BEEF-vdW run on monoclinic CdZn2HgSSe3 (Cm, monoclinic) finished: V/N = 26.4 Å3/atom
r²SCAN run on trigonal InCaO6I (P312, trigonal) finished: V/N = 13.6 Å3/atom
r²SCAN run on cubic RbK3Cs4Te4 (P-43m, cubic) finished: V/N = 54.3 Å3/atom
mBEEF run on K2PI5 (I4mm) finished: V/N = 44.4 Å3/atom
PET-OMat-S (machine-learned potential) run on In4NPAs2 (I-4) finished: V/N = 24.7 Å3/atom
r²SCAN run on tetragonal PbNi3 (I4/mmm, tetragonal) finished: V/N = 13.3 Å3/atom
optB88-vdW run on monoclinic IO2F (Cc, monoclinic) finished: V/N = 14.9 Å3/atom
r²SCAN run on rhombohedral ZnCs4P2 (R-3m, rhombohedral) finished: V/N = 43.2 Å3/atom